[r2SCAN] intermetallic Ti₃Sn (space group Pmmn): states at the Fermi level = 0.55 per eV per atom
[r2SCAN] intermetallic Ca₂ScAg₃ (space group P4/mmm): states at the Fermi level = 0.71 per eV per atom
[r2SCAN] erbium iron carbide Er₂FeC₄ (space group Ibam): states at the Fermi level = 0.025 per eV per atom
[r2SCAN] intermetallic W₂Cr₃Mn (space group R3̄m): states at the Fermi level = 0.82 per eV per atom
[r2SCAN] intermetallic MgCuZn₄ (space group Pmma): states at the Fermi level = 0.25 per eV per atom
[r2SCAN] intermetallic Sc₂MnAl (space group P4/mmm): states at the Fermi level = 0.71 per eV per atom
[r2SCAN+rVV10] FeTaSe2 (space group P21/c): states at the Fermi level = 0.15 per eV per atom
[r2SCAN] intermetallic FeCu₂Zn (space group P4mm): states at the Fermi level = 0.37 per eV per atom
[r2SCAN] B2 YbMg: states at the Fermi level = 1.16 per eV per atom
[r2SCAN] CrSi2-type tantalum digermanide: states at the Fermi level = 0.39 per eV per atom
[r2SCAN] intermetallic Mg₃Ga (space group P6₃/mmc): states at the Fermi level = 0.42 per eV per atom
[r2SCAN+rVV10] lanthanum yttrium indium oxide La₂YInO (space group P4/mmm): states at the Fermi level = 0.64 per eV per atom
[r2SCAN] intermetallic V₃Cr₂Mn (space group P4/mmm): states at the Fermi level = 0.71 per eV per atom
[r2SCAN] V2W2Mo5 (space group P-1): states at the Fermi level = 0.47 per eV per atom
[r2SCAN] intermetallic Ca₃AgZn₃ (space group C2/m): states at the Fermi level = 0.67 per eV per atom
[r2SCAN+U] CuFe₂(PO₄)₃ (space group C2/c): states at the Fermi level = 0.26 per eV per atom